DFT results

crystal  space group  case  theory  remark  result
Bi₂ScSbTe₆  -  2D sheet  HSE03  -  calculated lowest direct bandgap 1.652 eV
CuGeO₂  -  2D sheet, with the lattice vectors of CuSnO₂  GGA-PBE  -  mean nearest-neighbour (NN) spacing 2.002 angstrom; vertical distance between the top and bottom atoms 1.311 angstrom; avg. NN distance at the Ge site (4 neighbors) 2.155 angstrom
ScBiAl₂O₆ (scandium bismuth aluminum oxide)  P3̄m1, no. 164  -  MACE-MPA-0 (machine-learned potential)  -  bulk modulus K 165 GPa
Li₂SbNbO₆  R3̄, no. 148  -  revTPSS  -  calculated lowest direct bandgap 3.439 eV
C14 TiZn₂  -  (0001) biaxial strain, ε = -1.5%  GGA-PBEsol  -  density of states within about 0.4 eV of the Fermi energy 1.083 states/eV per atom; strain energy Es 6.077 meV/atom; average in-plane normal stress (+ tensile, − compressive) -4.244 GPa
TaNbAsP  Imm2  +6.75% shear strain between [001] and [010]  WC  doubtful  density of states within about 0.2 eV of the Fermi energy 0.115 states/eV per atom
In6AlGaS8  Amm2  +2.4% biaxial strain in the (010) plane  r²SCAN  -  strain energy Es 5.076 meV/atom; average in-plane normal stress (+ tensile, − compressive) 1.319 GPa
LiCaGaP₂ (lithium calcium gallium phosphide)  I4̄m2, no. 119  -  GGA-PBEsol  -  elastic stiffness c44 -4.29 GPa